r2SCAN run on hexagonal Ba3(BO3)As in P63/mmc, No. 194 finished: percentage lattice strain Δa/a at 1% volume dilatation = 0.21, per cent change in c-axis length for a unit-cell volume change of 1 per cent = 0.59